F on O's site in a stack of monoclinic HfO<sub>2</sub>(010) between TiN(001) electrodes with 3.7 more O per nm², 2.0 Å from the outermost electrode layer at interface 1, site with 2 Hf + 1 Ti nearest neighbours, areal density 9.4×10¹³ cm⁻² by LAK (remark: one site in one model) → number of electrons the electrode gains from the defect, from Bader analysis 0.43, charge state of the F atom by Bader charge partitioning -0.84 e